When Ge2SiN4 (space group P21/m) (under biaxial strain of -1.5% in the (001) plane) is calculated with PBEsol, the longest distance from N to its first shell of neighbours is 1.846 Å and the strain normal to the (001) plane is 1.157 %.